{"formula": "cubic W", "sg": "No. 229", "case": "isolated 1.12 nm thick (110) slab, 5-atomic-layer slab, ordered Cl adsorption on the top side at a coverage of 7 × 10¹⁴ atoms/cm²", "xc": "r2SCAN", "remark": "not checked against measurements; the adsorbed atoms are so close that they probably repel and overlap", "E_ads per Cl atom (vs. ½ Cl2, negative = exothermic, ZPE excluded) [eV]": -2.68}
{"formula": "hexagonal MoP", "sg": "No. 187", "case": "isolated 1.13 nm thick (11-20) slab, 7-atomic-layer slab, ordered Cl adsorption on the top side at a coverage of 5.6 × 10¹⁴ atoms/cm²", "xc": "RPBE on rescaled r2SCAN geometries", "remark": "not checked against measurements; the adsorbed atoms are so close that they probably repel and overlap", "E_ads per Cl atom (vs. ½ Cl2, negative = exothermic, ZPE excluded) [eV]": -2.20}